Computed values

Compound & System & Functional & Result \\
\hline
fluorinated ($\bar{1}$11) facet of m-HfO$_{2}$ carrying 18.3 F per nm² & recoil ejection of F from the surface, PKA: outermost F, F-Hf bonds to the surface: 1, recoil energy 8.179 eV at polar angle 25° from the outward normal, random unblocked azimuth, 1.31 nm² cell, 0 K, single MD trajectory & r2SCAN molecular dynamics & perpendicular kinetic energy E$_{⊥}$ of F at 7.25 fs 4.98 eV; perpendicular kinetic energy E$_{⊥}$ of F at 14.62 fs 3.43 eV; perpendicular kinetic energy E$_{⊥}$ of F at 23.4 fs 2.40 eV; perpendicular kinetic energy E$_{⊥}$ of F at 35.52 fs 1.72 eV; perpendicular kinetic energy E$_{⊥}$ of F at 47.24 fs 1.41 eV \\
fluorinated anatase TiO2(001), with 4.7 terminal F per nm² & recoil ejection of F from the surface, outermost F atom with 1 F-Ti bond to the surface, 7.188 eV recoil along the outward surface normal, 1.28 nm² cell, 0 K, single trajectory & r2SCAN molecular dynamics & perpendicular kinetic energy E$_{⊥}$ of F at 6.54 fs 5.73 eV; perpendicular kinetic energy E$_{⊥}$ of F at 14.17 fs 3.85 eV; perpendicular kinetic energy E$_{⊥}$ of F at 23.44 fs 2.46 eV; perpendicular kinetic energy E$_{⊥}$ of F at 32.68 fs 1.73 eV; perpendicular kinetic energy E$_{⊥}$ of F at 47.93 fs 1.16 eV; perpendicular kinetic energy E$_{⊥}$ of F at 62.62 fs 0.96 eV \\